When an O atom (bonded to 1 In and 2 Ga; 3.90 Å from the defect) at an O vacancy holding one H (charge -1; as H on metal; the missing O was bonded to 1 In and 3 Zn; nearest metals In at 1.6 Å, In at 1.8 Å, Zn at 2.0 Å, Zn at 3.6 Å and In at 3.9 Å) in amorphous InGaZnO4 (cooled at 270 K/ps) is calculated with r2SCAN (remark: not checked against measurements; a learned potential made the glass; metals trap two of the electrons, and in HSE06 such forms are almost never as stable as charge +1; includes a lasting rearrangement of the glass; without the cell's charged background, about 0.2 eV higher per unit of positive charge; with the core hole its sign may differ), the initial-state O 1s core-level binding energy shift relative to the O average in the defect-free film is 0.31 eV and the initial-state ΔBE(O 1s) vs. the same atom without the defect is 0.16 eV.

We ran PBEsol on the point defect V_Rh in Rh (space group Fm3̄m) (larger 256-site supercell) (remark: the same calculation in r2SCAN missed its lab check on diffusion in compounds, but not in pure metals) and found that its diffusion barrier is 2.04 eV.